Calculated properties

* bilayer of a-HfO2 on top of a-InGa3Zn2O8, O atom (bonded to 3 Hf at 2.08 to 2.21 Å; 2.4 Å from the defect's centre; 1.6 Å into the amorphous HfO2 from the interface) at an O vacancy (charge 0; 1.1 Å into the amorphous HfO2 from the interface) in a stack: r²SCAN ΔSCF on HSE06 geometries (remark: atoms' shifts narrowly missed their lab check; one small model of the interface) core-level shift (CLS) of O 1s from its mean binding energy inside the pristine (defect-free) amorphous HfO2 0.03 eV